First-principles data

formula  space group  case  theory  remark  result
HfSSe  P21/m, No. 11  2D sheet, 1 ML  rev-vdW-DF2  -  freestanding-film absorptance A(589 nm) 14.67 %; freestanding-film absorptance A(193 nm) 14.55 %
platinum(IV) sulfide (PtS2)  P63mc, No. 186  2D sheet, 4 layers thick  rev-vdW-DF2  -  freestanding-film absorptance A(589 nm) 38.29 %; freestanding-film absorptance A(193 nm) 33.90 %
CuAuRb2Te2  -  (100) surface slab, film thickness ~8 Å, plane indexed on the ordered lattice  DFT-PBEsol  doubtful  freestanding-film absorptance A(589 nm) 2.588 %
Ta2Nb  P-3m1  (10-10) surface, 4.0 Å film  DFT-PBEsol  -  freestanding-film absorptance A(589 nm) 15.35 %; freestanding-film absorptance A(193 nm) 6.046 %
CsH2I  Pmmn, No. 59  (010) slab, thickness t = 11.1 Å  DFT-PBEsol  -  freestanding-film absorptance A(589 nm) 0.000 %; freestanding-film absorptance A(193 nm) 13.13 %
SiN2  Pa-3, No. 205  (001) slab, thickness t = 8.9 Å  DFT (r2SCAN)  -  freestanding-film absorptance A(589 nm) 0.000 %; freestanding-film absorptance A(193 nm) 8.709 %
mercuric sulfide (HgS)  Pmn21, No. 31  (100) slab, thickness t = 15.3 Å  LAK  -  freestanding-film absorptance A(589 nm) 1.997 %; freestanding-film absorptance A(193 nm) 23.67 %
lead metastannate (PbSnO3)  C2/m, No. 12  (100) slab, thickness t = 12.5 Å  DFT (r2SCAN)  -  freestanding-film absorptance A(589 nm) 0.000 %; freestanding-film absorptance A(193 nm) 16.07 %
ScTaO4  P2/m  sheet, 2 layers  rVV10  -  freestanding-film absorptance A(589 nm) 0.000 %; freestanding-film absorptance A(193 nm) 12.34 %
LiCaSb  Pnma  (001) surface, 4.1 Å film  hybrid DFT (HSE06)  -  freestanding-film absorptance A(589 nm) 0.753 %; freestanding-film absorptance A(193 nm) 6.575 %